GaN, N<sub>i</sub>–Fe<sub>Ga</sub> complex, charge 0, spin 2, about Cs symmetry, nucleus: Ga with 4 N at 1.86 to 1.92 Å, 3.49 Å from the atom with the most spin by DD-PBE0 on HSE06 geometries (remark: the isotropic part lacks core polarization) -> gallium-69 contact hyperfine constant -16.5 MHz, Ga-69 dipolar hyperfine constant A<sub>dip</sub> (A∥ = A<sub>iso</sub> + 2A_dip) -2.00 MHz
bare surface of amorphous InGaZnO<sub>4</sub>, band of the rock of CH3 bonded to Al (mixed with the Zn-O stretch of O bonded to Al and three Zn; Al-C stretch of CH3 bonded to Al; the 4th highest in wavenumber of 4 such; one mode per cell) at the reacting site before the step AlMe2* → AlMe* + Me* (earlier: AlMe3 monomer dissociates at its bond to Me), 1.2 nm² cell by r2SCAN+rVV10 (remark: not checked against measurements; one small patch, and a learned potential made the glass) -> infrared band strength per cell for out-of-plane polarisation 1.8 km/mol
m-HfO<sub>2</sub>, H<sub>i</sub>–S<sub>O</sub> complex, on the O site with 3 Hf neighbours at a mean 2.08 Å, net spin 1 μB at charge 0 and 0 μB at charge -1 by r2SCAN (remark: one charge is never the lowest (negative U); such energies were too low in their lab check) -> E<sub>em</sub>^vert (e⁻ capture, initial q = 0) 0.75 eV, vertical photoionisation energy for electron release from charge state -1 3.86 eV
reaction CH<sub>3</sub>CH<sub>2</sub>OH* → CH<sub>3</sub>CHOH* + H* on Ru(0001) precovered with 1.3 DMPD per nm², 1.59 nm² cell, dmpd: 2,4-dimethylpentadienyl by harmonic transition-state theory on rev-vdW-DF2 (remark: this method missed its lab check on clean surfaces' barriers; any barrier to entering the layer is left out) -> log10 of the probability of reaction per impinging gas molecule at 300 °C, provided the layer does not block it -3.1
monoclinic HfO<sub>2</sub> (space group P21/c) in which lanthanum substitutes for 12.5% of the cations, filling one by one consecutive cation layers normal to b of the polar phase, and 3.12% of the oxygen sites are left empty to compensate, stress-free, Hf28La4O62 cell by HSE06 on r2SCAN+rVV10 geometries (remark: not checked against measurements) -> relative energy with respect to the ferroelectric Pca2_1 phase -36.8 meV per formula unit
monoclinic ZrO2 [P21/c], Mg on Zr's site next to a vacancy of O, charge -1, spin 1/2, on the O site with 3 Zr at a mean 2.09 Å, about C1 symmetry, nucleus: Zr with 6 O at 2.05 to 2.26 Å, 3.43 Å from the atom with the most spin by DD-PBE0 on HSE06 geometries (remark: hardly checked against measurements for such a metal; the orbital term is left out, and may be large; the isotropic part lacks core polarization) -> axial hyperfine parameter b of ⁹¹Zr (defined by A∥ = a + 2b) -11.9 MHz
amorphous In-Ga-Zn-O (In:Ga:Zn = 1:2:1), O atom (bonded to 2 In, 1 Ga and 1 Zn; 3.97 Å from the defect) at an O vacancy with one H 3.9 Å away (charge -1; as H on metal; the missing O was bonded to 1 In and 2 Ga; the metals nearest to the vacant site are In at 1.4 Å, Ga at 1.7 Å, Zn at 2.2 Å, Ga at 2.8 Å and Zn at 3.6 Å) by r2SCAN (remark: such values missed their lab check; a learned potential made the glass; metals trap two of the electrons, and in HSE06 such forms are almost never as stable as charge +1) -> ¹⁷O quadrupolar coupling constant C_Q -2.63 MHz, η (EFG) 0.73
low quartz (SiO<sub>2</sub>), V<sub>Si</sub>–S<sub>O</sub> complex, charge -1, spin 1/2, about C1 symmetry by r2SCAN on HSE06 geometries (remark: this charge is never the stable one) -> net unpaired spin on all oxygen atoms combined 0.42 electrons, net unpaired spin on all sulfur atoms combined 0.56 electrons, net unpaired spin on all silicon atoms combined 0.02 electrons
bare anatase TiO2(101), ordered monolayer of the phosphonic acid C7H9O3P (R-PO(OH)2 → RPO3H* + H*, R = benzyl, H* on a surface anion), 3.45 molecules per nm², 2 per cell by BEEF-vdW on rev-vdW-DF2 geometries (remark: this kind of calculation missed its lab check; such changes were mostly too negative) -> ΔΦ (vacuum level shift, no band bending) -1.01 eV
hexagonal La<sub>2</sub>O<sub>3</sub>(0001) with 5.8 HCl nm⁻² adsorbed on the initially clean surface, 1.20 nm² cell by r2SCAN+rVV10 (remark: a rebuilt layer, which a real surface needn't reach; from a provisional projection) -> mean H-O ICOHP for added hydrogen bonded to 1 O -9.40 eV, mean BO(H–O) by ICOBI, added H bonded to 1 O 0.76
amorphous indium-zinc oxide (1:3 In:Zn), O atom (bonded to 3 In and 1 Zn; 1.92 Å from the defect) at interstitial H (charge +1; as a hydroxyl; nearest metals Zn at 2.3 Å, In at 2.5 Å, In at 2.5 Å, In at 2.7 Å and In at 2.8 Å) by HSE06 on r2SCAN geometries (remark: such values missed their lab check; a learned potential made the glass) -> ¹⁷O quadrupolar coupling constant C_Q 3.76 MHz
germanium (111) surface, fully chlorine-terminated with one Cl per top Ge atom, after adsorbing 1.6 Cl per nm², reaction 1/2 Cl2(g) → Cl(surface), 1.25 nm² cell by rev-vdW-DF2//r2SCAN+rVV10 (remark: r2SCAN+rVV10 missed its lab check on metals; a rebuilt layer, which a real surface needn't reach) -> average ΔE of reaction over the coverage range from zero to the present coverage -0.63 eV
F on O's site in amorphous In-Ga-Zn oxide (In:Ga:Zn = 3:1:2), at an O site originally bonded to Ga at 1.85 Å, Zn at 2.02 Å, Zn at 2.05 Å, In at 2.11 Å by HSE06 (remark: a learned potential made the glass; not checked against measurements; one site in one model) -> Fermi level, counted upwards from the conduction band minimum, at which the ion takes two electrons and parts into a neutral O vacancy and a distant ion (charge +1) 0.58 eV
the gas-phase ligand exchange WH2Cl3 + BH3 → WH3Cl2 + BH2Cl by PW6B95-D3(BJ)//ωB97X-D3(BJ) (remark: not checked against measurements; a structure keeps a stray imaginary mode; strong spin-orbit coupling is left out) -> 298 K reaction enthalpy 7.4 kJ/mol
interstitial Ga near the interface of amorphous SiO2 on amorphous InGaZnO4 (model 2), 2.3 Å into the amorphous SiO2 from interface 2, bonded to 4 O at charge +3, bonded to 1 O at charge +1 by HSE06 (remark: one site in one model; one charge is only metastable; not converged with the cell's size; its depth differs with its charge; this method missed its lab check; includes rebonding) -> ε<sub>vert</sub>(+2→+3) − E<sub>VBM</sub>(a-InGaZnO<sub>4</sub>) 0.28 eV, Franck-Condon shift in the final state of the +2 → +3 charge transition 2.55 eV, mass-weighted distortion ΔQ (+3/+2) 16.8 amu^½ Å
C on N's site with added H near the interface of Al2O3 on GaN(0001), 6.1 Å into the GaN from interface 2, the N face, (000-1), of GaN against Al2O3 by r2SCAN (remark: one site in one model; not checked against measurements) -> energy gain on capture of a free H atom (positive if bound) without change of the charge state 0 3.20 eV, E<sub>bind</sub>(H) (relative to the isolated atom, ε<sub>F</sub> at the VBM of GaN, positive if exothermic) 3.20 eV, energy released on binding a free H atom with the Fermi level in the middle of the GaN band gap 2.44 eV, H binding energy E<sub>b</sub> (free-atom reference, positive if bound, E<sub>F</sub> at the GaN CBM) 1.26 eV